Computed values

Crystal & Symmetry & Theory & Formation energy [eV/atom] \\
\hline
Rb2NaAsF6 & Fm-3m & hybrid DFT (HSE06) & -2.56 \\
InAl$_2$P$_3$ (indium aluminum phosphide) & Cmc2$_1$ & HSEsol & -0.58 \\
Cs2NaYbCl6 & Fm-3m & DFT (r2SCAN) & -2.36 \\
KEu2Mg4Ge4 & Immm & DFT (r2SCAN) & -0.47 \\
Li2ZnBO2(BO3) & Cmc21 & DFT (r2SCAN) & -2.34 \\
Ti2SeS3 & P-3m1 & r²SCAN+rVV10 & -1.46 \\
K$_3$Sb$_2$(NO$_3$)$_2$F$_7$ & C2/m & DFT (r2SCAN) & -1.86 \\
FeCoNi2 & I-4 & DFT (r2SCAN) & -0.03 \\